Simulation summary

Compound; Symmetry; Case; Functional; Remark; Result; measured
tetragonal LiFeP; P4/nmm, #129; neutral point defect Vac_{P}, 24-atom cell; vdW-DF-C09; -; "density of states N(E) averaged over approximately E_F ± 0.4 eV 0.542 states/eV per atom; spin polarization ratio near the Fermi energy -26.75 %; total spin magnetic moment of the cell 5.738 μ_B; max. atomic spin moment m_s 1.649 μ_B"; -
InGaAlN3; P21; (001) surface, 9.8 Å film; PBE0@PBE; -; electron affinity χ 3.87 eV; -
monoclinic AlSe; C2/m, #12; two-dimensional crystal, 2 layers; r2SCAN; -; calculated minimum direct band gap 2.798 eV; -
trigonal InGa3Se2S2; P3m1, #156; point defect Pb_{Ga} (next to 1 Ga and 3 Se), 1 in 12; PBE+D3(BJ); doubtful: the moment doesn't fit the electron count, so bands are partly filled on this k-mesh; "calculated width of the largest electronic gap close to E_F 0.203 eV; calculated E_LUMO − E_HOMO 0.000 eV"; -
YNbO4; Imm2; (010) surface, 9.9 Å film; r2SCAN; -; γ_surf 0.81 J/m²; -
tetragonal KNaPdH4; I-4m2, #119; -; PBEsol; doubtful; directional harmonic mean hole mass ⟨1/m_h*⟩⁻¹ 2.942 m_e; -
cubic CaLaCd2; Fm-3m, #225; -; r2SCAN; -; a-axis length 7.749 Å; -
tetragonal SnSi2; I4/mmm, #139; (110) facet, 7.1 Å film; SCAN; doubtful: it includes the strain energy of another functional's geometry; γ_surf 0.61 J/m²; -
rhombohedral BP; R-3m, #166; -; PBE; -; "a-axis length 3.221 Å; cell parameter along the c axis 15.78 Å; crystal density 2.936 g/cc; mean distance to the closest neighbouring atom 1.870 Å; closest atom–atom distance 1.775 Å"; BP (cubic, F-43m): density 2.97 g/cm³ (theoretical density)
monoclinic Pb4S2SeTe; P2/m, #10; -; optB88-vdW; -; calculated band gap E_g 0.34 eV; -
B3N2As; Cm; Be substituting for B (3-fold site), 1 in 18; PBEsol; doubtful: it includes the strain energy of another functional's geometry; ΔE_sub 0.58 eV; -
monoclinic TiSiN2O; Cc, #9; neutral point defect Vac_{N} (next to 2 Si and 1 Ti), 30-atom cell; PBEsol; -; "total spin magnetic moment of the cell 1 μ_B; max. atomic spin moment m_s 0.248 μ_B"; -
monoclinic LaYTaNbO8; C2, #5; -; r2SCAN; -; average distance between Y and its 8 nearest neighbours 2.392 Å; -
SnGeSi4N8; Pm; -; HSE06@PBE; -; "calculated width of the largest electronic gap close to E_F 4.016 eV; calculated E_LUMO − E_HOMO 4.016 eV"; -
monoclinic Hf2ZrS5Se; Cm, #8; two-dimensional crystal, 1 layer; PET-OMat-S+D3(BJ) (machine-learned potential); -; ΔE_f -1.54 eV atom⁻¹; -
Hf2ZrC3; Immm; (001) surface, 19.5 Å film; r2SCAN; -; density of states N(E) averaged over approximately E_F ± 0.2 eV 0.242 states/eV per atom; -
L12 Fe3Pt; -; (111) facet, 8.5 Å film; PBEsol; -; work function 5.02 eV; -
cubic B4P3N; P-43m, #215; -; GFN1-xTB (tight binding); -; conduction-band effective mass 0.92 m_e; -
trigonal TaSiC2; P3m1, #156; point defect As_{C} (site 1 of 6), 1 in 24; AM05; -; density of states N(E) averaged over approximately E_F ± 0.4 eV 0.171 states/eV per atom; -
WGeSi; I4mm; -; PBEsol; -; "modulus of rigidity (Hill average) 167.3 GPa; VRH Young's modulus 396.8 GPa; second-order elastic constant C11 384.8 GPa; second-order elastic constant C12 134.3 GPa; second-order elastic constant C13 101.0 GPa; second-order elastic constant C33 454.0 GPa"; -
tetragonal Pb2SnSe3; I4/mmm, #139; (100) facet, 8.6 Å film; optB86b-vdW; -; electron affinity χ 3.90 eV; -
orthorhombic Ti4W2NbMoSi8; Amm2, #38; -; PBEsol; doubtful: it includes the strain energy of another functional's geometry; excess enthalpy over a mechanical mixture of Pmm2 Ti2WMoSi4 and Pmm2 Ti2WNbSi4 -1.457 meV per atom; -
orthorhombic GeSi2N4; Imma, #74; -; rSCAN; -; "calculated width of the largest electronic gap close to E_F 2.466 eV; calculated E_LUMO − E_HOMO 2.466 eV"; -
C15 SrPd2; -; neutral point defect Vac_{Sr}, 24-atom cell; r2SCAN; -; density of states N(E) averaged over approximately E_F ± 0.4 eV 0.375 states/eV per atom; -